Calculated properties

When Ag<sub>3</sub>ClF<sub>2</sub> in I4/mmm, No. 139 is calculated with DFT-PBEsol (remark: doubtful: the cell and its end members may not have kept one structure), the ΔH<sub>mix</sub> relative to AgF (Fm-3m) and AgCl (Fm-3m) is -2.736 meV per atom.
We ran PET-OMat-S (machine-learned potential) on Cd<sub>2</sub>Zn<sub>6</sub>S<sub>6</sub>TeSe in Pm, No. 6 and found that its formation energy from the elements is -0.7 eV per atom.
When W4Se7Te in Cm is calculated with PBE0@PBE, the calculated width of the largest electronic gap close to E<sub>F</sub> is 1.903 eV and the calculated energy separation between the highest filled and lowest empty states is 1.903 eV.
We ran DFT-PBE on the (010) surface of YSc2In2N5 in Imm2 (9.2 Å film) and found that its electron affinity is 2.7 eV.
When In<sub>Ag</sub> (next to 9 Ag and 3 Al) in Ag<sub>4</sub>Al in R-3m, No. 166 (25% In) is calculated with DFT-r2SCAN, the mean density of states in a window of roughly ±0.4 eV centred on E<sub>F</sub> is 0.283 states/eV per atom.
We ran DFT-PBEsol on the (10-10) facet of Hf<sub>2</sub>CN in R-3m, No. 166 (4.6 Å film) and found that its mean density of states in a window of roughly ±0.2 eV centred on E<sub>F</sub> is 0.506 states/eV per atom.
We ran DFT (LDA) on SnPtS<sub>4</sub> in P2/m, No. 10 and found that its CBM effective mass is 0.46 m_e.
We ran SevenNet-l3i5 (machine-learned potential) on neutral V<sub>F</sub> in Mg<sub>3</sub>NF<sub>3</sub> in Pm-3m, No. 221 (28-atom cell, from the pure elements) and found that its formation enthalpy is 5.8 eV.
When the (110) surface of TiTaRu2 in P4/mmm (4.3 Å film) is calculated with rev-vdW-DF2, the mean density of states in a window of roughly ±0.2 eV centred on E<sub>F</sub> is 0.829 states/eV per atom.
When the (0001) surface of α-quartz SiO2 in P3221 (5.5 Å film) is calculated with LAK, the ionization energy is 8.7 eV. When SiO2 (amorphous) is measured, the ionisation energy is 9.4 eV.
We ran PBE+D3(BJ) on BeHg<sub>2</sub>Zn in P2<sub>1</sub>, No. 4 and found that its mean density of states in a window of roughly ±0.2 eV centred on E<sub>F</sub> is 0.272 states/eV per atom.
When Zn<sub>5</sub>S<sub>2</sub>Se<sub>2</sub>Te in I-4m2, No. 119 is calculated with Stillinger-Weber (force field), the second-order elastic constant C<sub>44</sub> is 31.30 GPa, the Poisson's ratio from the Hill-averaged bulk and shear moduli is 0.339, the longitudinal sound velocity v<sub>l</sub> (polycrystalline) is 5.045 km/s, the isotropic aggregate V<sub>S</sub> is 2.491 km/s and the elastic-constant Debye temperature T<sub>D</sub> is 293.3 K.
We ran DFT-PBE on Sn substituting for Pb in rock-salt PbSe in Fm-3m (1 in 16) (remark: doubtful) and found that its energy of substitution is 0.4 eV.
We ran SevenNet-l3i5 (machine-learned potential) on the neutral point defect V_{Cd} (next to 3 S and 1 Te) in trigonal Cd3SSeTe in P3m1, #156 (relative to the pure elements, supercell of 36 atoms) and found that its formation enthalpy is 2.3 eV.
We ran PBE0@PBE on the (001) surface of LaNbO4 in I41/a (11.5 Å film) and found that its ionization energy is 8.4 eV.
When WMoS4 in Cm is calculated with PBE0@PBE, the calculated E<sub>g</sub> (direct) is 2.764 eV. When Mo0.5W0.5S2 (alloy, P63/mmc) is measured, the smallest direct gap is 1.86 eV (300 K, A exciton transition energy, exciton binding not added).